Simulation summary

We ran r2SCAN+rVV10 on the fluorinated (110) face of rutile-phase GeO2 with, per square nanometer, 5.6 terminal and 5.6 bridging fluorine atoms and an additional 3.7 adsorbed HF (1.07 nm² slab cell) (remark: a rebuilt layer, which a real surface needn't reach; from a provisional projection; sensitive to the slab's thickness) and found that its initial mean ICOHP of intact O–Ge backbonds, surface O later bonded to 1 added H is -5.55 eV and its ICOHP_avg,after of retained O–Ge back bonds for surface O coordinated by 1 added H is -5.51 eV. When Cl-terminated Si0.5Ge0.5(100)-(2×1) (one Cl per dimer atom) after adsorption of 6.5 O atoms/nm² (1.23 nm² slab cell) is calculated with r2SCAN+rVV10 (remark: a rebuilt layer, which a real surface needn't reach; from a provisional projection; one random arrangement of the alloy), the average ICOHP of uncleaved silicon–germanium back bonds before the surface is modified (raised surface Si with 3 added O attached) is -5.36 eV and the average ICOHP of the intact Si–Ge back bonds after modification for a lifted surface Si atom bonded to 3 added O is -5.73 eV.